Computed values

rev-vdW-DF2 predicts that hexagonal AlAsB<sub>5</sub>N<sub>5</sub> (P-6m2) has an optical reflectance for 589 nm light of 18.49 %, a real refractive index (589 nm) of 2.446, a k (589 nm) of 0.358, a real refractive index (193 nm) of 1.866 and a k (193 nm) of 0.647.
DFT (PBEsol) predicts that RuNiAg5Al (Pmm2) has an optical reflectance for 589 nm light of 58.66 %, a real refractive index (589 nm) of 2.934, a k (589 nm) of 3.593, a real refractive index (193 nm) of 1.335 and a k (193 nm) of 1.686.
hybrid DFT (HSE06) predicts that normal spinel Al<sub>2</sub>MgO<sub>4</sub> (uniaxial ε_[111] = +1.5%, ε<sub>⊥</sub> = 0) has an optical reflectance for 589 nm light of 5.845 %, a real refractive index (589 nm) of 1.638, a k (589 nm) of 0.000, a real refractive index (193 nm) of 1.802 and a k (193 nm) of 0.000. In the lab, unstrained Al2MgO4 (spinel, Fd-3m) shows a refractive index of 1.72 (visible light).
DFT (PBEsol) predicts that monoclinic Ba<sub>2</sub>O<sub>6</sub>YZr (C2/m) (+2.25% biaxial (010) strain at constant perpendicular cell length) has an optical reflectance for 589 nm light of 8.032 %, a real refractive index (589 nm) of 1.789, a k (589 nm) of 0.047, a real refractive index (193 nm) of 2.501 and a k (193 nm) of 1.238.
DFT (PBEsol) predicts that trigonal Bi<sub>2</sub>P<sub>2</sub>TaTi<sub>3</sub> (P3m1) has an optical reflectance for 589 nm light of 47.75 %, a real refractive index (589 nm) of 3.139, a k (589 nm) of 2.627, a real refractive index (193 nm) of 1.506, a k (193 nm) of 2.606 and a minimum optical phonon frequency ω<sub>min</sub> at the Γ point (imaginary modes negative) of 71.53 cm^-1.
WC gives tetragonal Ir<sub>8</sub>Ni (I4/mmm) an optical reflectance for 589 nm light of 76.53 %, a real refractive index (589 nm) of 2.814, a k (589 nm) of 5.780, a real refractive index (193 nm) of 0.978 and a k (193 nm) of 1.904.
MN15-L gives trigonal Pt<sub>3</sub>SSe<sub>4</sub>Te (P3m1) an optical reflectance for 589 nm light of 48.30 %, a real refractive index (589 nm) of 3.779, a k (589 nm) of 2.530, a real refractive index (193 nm) of 1.934 and a k (193 nm) of 1.490.
DFT (PBEsol) gives Mg2Zr2AgPdIn2 (P-4m2) an optical reflectance for 589 nm light of 47.78 %, a real refractive index (589 nm) of 2.971, a k (589 nm) of 2.644, a real refractive index (193 nm) of 1.056 and a k (193 nm) of 2.538.
DFT (PBEsol) gives In3Ga3PSb5 (Pmm2) (remark: doubtful) an optical reflectance for 589 nm light of 76.06 %, a real refractive index (589 nm) of 2.766, a k (589 nm) of 5.660 and a real refractive index (193 nm) of 0.566.
DFT (PBEsol) predicts that rhombohedral H<sub>6</sub>NiSr (R-3m) (remark: doubtful: two programs disagree under PBEsol) has an optical reflectance for 589 nm light of 28.10 %.
DFT (r2SCAN) gives tetragonal AgHfMgY (P4mm) (keeping the MgHfZrAg lattice) an optical reflectance for 589 nm light of 60.96 %, a real refractive index (589 nm) of 3.051, a k (589 nm) of 3.853, a real refractive index (193 nm) of 1.299 and a k (193 nm) of 1.792.
DFT (PBEsol) gives trigonal AlB<sub>2</sub>N<sub>2</sub>Sb (P3m1) an optical reflectance for 589 nm light of 18.80 %, a real refractive index (589 nm) of 1.310, a k (589 nm) of 1.057, a real refractive index (193 nm) of 2.996 and a k (193 nm) of 2.434.
DFT (r2SCAN) gives trigonal Ag<sub>6</sub>Ba<sub>2</sub>In (P-3m1) an optical reflectance for 589 nm light of 65.97 %, a real refractive index (589 nm) of 1.733, a k (589 nm) of 3.592, a real refractive index (193 nm) of 0.960 and a k (193 nm) of 1.512.
DFT (r2SCAN) gives tetragonal Al<sub>4</sub>AsGaN<sub>4</sub> (I-4m2) (remark: doubtful) an optical reflectance for 589 nm light of 7.160 %, a real refractive index (589 nm) of 1.681 and a k (589 nm) of 0.235.
DFT (r2SCAN) predicts that HgReF6 (R-3) has an optical reflectance for 589 nm light of 0.240 %, a real refractive index (589 nm) of 1.024, a k (589 nm) of 0.096, a real refractive index (193 nm) of 1.236 and a k (193 nm) of 0.874.
OFR2 predicts that CsCl-type CdTe has an optical reflectance for 589 nm light of 53.01 %, a real refractive index (589 nm) of 2.088, a k (589 nm) of 2.870, a real refractive index (193 nm) of 1.037 and a k (193 nm) of 2.298. As measured, CdTe (zincblende, F-43m) has a refractive index of 2.6 (infrared).
DFT (PBEsol) gives tetragonal AlFe<sub>4</sub>Si<sub>3</sub> (P4/mmm) (under biaxial strain of -2.4% in the (100) plane) an optical reflectance for 589 nm light of 52.67 %, a real refractive index (589 nm) of 3.444, a k (589 nm) of 3.059, a real refractive index (193 nm) of 3.094 and a k (193 nm) of 1.823.
DFT (PBEsol) gives tetragonal Ag<sub>3</sub>Pt<sub>4</sub>Sn (I4/mmm) (+2.4% biaxial (110) strain at constant perpendicular cell length) an optical reflectance for 589 nm light of 57.21 %, a real refractive index (589 nm) of 2.671, a k (589 nm) of 3.390, a real refractive index (193 nm) of 1.515 and a k (193 nm) of 1.683.
DFT (r2SCAN) predicts that orthorhombic AsGaIn<sub>2</sub>P<sub>2</sub> (Immm) (P = 20 GPa) has an optical reflectance for 589 nm light of 36.76 %, a real refractive index (589 nm) of 3.885, a real refractive index (193 nm) of 1.093 and a k (193 nm) of 2.250.
DFT (r2SCAN) gives tetragonal NbZr2HfO8 (I4/mmm) (remark: doubtful: a missing or small moment may come from starting with too little spin, or none) an optical reflectance for 589 nm light of 15.42 %, a real refractive index (589 nm) of 2.291, a k (589 nm) of 0.055, a real refractive index (193 nm) of 2.858 and a k (193 nm) of 1.092.
DFT (LDA) predicts that monoclinic As<sub>2</sub>SSe<sub>2</sub> (C2/m) has an optical reflectance for 589 nm light of 47.76 %, a real refractive index (589 nm) of 4.505, a k (589 nm) of 2.047, a real refractive index (193 nm) of 1.097 and a k (193 nm) of 1.919. As measured, As2SSe2 (amorphous) has a refractive index of 2.7 (at 1550 nm).
DFT (PBEsol) predicts that monoclinic Ca<sub>2</sub>InIrO<sub>6</sub> (C2/m) has an optical reflectance for 589 nm light of 23.83 %, a real refractive index (589 nm) of 2.395, a k (589 nm) of 1.025, a real refractive index (193 nm) of 1.970 and a k (193 nm) of 1.137.
DFT (r2SCAN) gives tetragonal FeO<sub>6</sub>Pb<sub>2</sub>Ta (P4/mmm) (remark: not the ground state) an optical reflectance for 589 nm light of 22.73 %, a real refractive index (589 nm) of 2.821, a k (589 nm) of 0.043, a real refractive index (193 nm) of 2.048 and a k (193 nm) of 1.919.
DFT (PBEsol) gives tetragonal GePd<sub>4</sub> (P4/nbm) an optical reflectance for 589 nm light of 56.08 %, a real refractive index (589 nm) of 2.268, a k (589 nm) of 3.158, a real refractive index (193 nm) of 1.323 and a k (193 nm) of 1.617.
r2SCAN0 gives orthorhombic O<sub>4</sub>Rb<sub>3</sub>Re (Imm2) (ε_[001] = +1.2%, uniaxial) an optical reflectance for 589 nm light of 7.959 %, a real refractive index (589 nm) of 1.786, a k (589 nm) of 0.000, a real refractive index (193 nm) of 2.079 and a k (193 nm) of 0.319.
DFT (PBEsol) predicts that hexagonal Al<sub>3</sub>Ge<sub>2</sub>Lu<sub>3</sub>Ni (P-62m) (keeping the Y<sub>3</sub>NiAl<sub>3</sub>Ge<sub>2</sub> lattice) has an optical reflectance for 589 nm light of 53.35 %, a real refractive index (589 nm) of 4.010, a k (589 nm) of 3.046, a real refractive index (193 nm) of 1.110 and a k (193 nm) of 2.201.
r2SCAN+D3(BJ) predicts that tetragonal In<sub>2</sub>PbRb<sub>2</sub>Sn (P4mm) (remark: doubtful) has an optical reflectance for 589 nm light of 36.88 % and a k (589 nm) of 1.656.
hybrid DFT (HSE06) predicts that PbS (I4/mmm) has an optical reflectance for 589 nm light of 44.78 %, a real refractive index (589 nm) of 4.822, a real refractive index (193 nm) of 0.863 and a k (193 nm) of 2.045. Measurements on PbS (Fm-3m) find a refractive index of 3.91 (average index, visible light).
DFT (r2SCAN) gives NaLiRu2Se6 (C2) an optical reflectance for 589 nm light of 35.51 %, a real refractive index (589 nm) of 3.116, a k (589 nm) of 1.545, a real refractive index (193 nm) of 1.739 and a k (193 nm) of 1.300.
OFR2 predicts that TaCu5 (P4/mmm) has an optical reflectance for 589 nm light of 71.52 %, a real refractive index (589 nm) of 1.580, a k (589 nm) of 3.941, a real refractive index (193 nm) of 1.401 and a k (193 nm) of 2.156.
DFT (r2SCAN) gives orthorhombic MgPb<sub>2</sub>S<sub>4</sub>Sn (Pmm2) an optical reflectance for 589 nm light of 40.30 %, a real refractive index (589 nm) of 4.090, a k (589 nm) of 1.223, a real refractive index (193 nm) of 1.346 and a k (193 nm) of 1.657.
DFT (r2SCAN) predicts that FeTi2Si2 (C2/m) (-3% biaxial strain in the (001) plane, other dimensions held) has an optical reflectance for 589 nm light of 54.03 %, a real refractive index (589 nm) of 3.400, a k (589 nm) of 3.198, a real refractive index (193 nm) of 2.049 and a k (193 nm) of 2.047.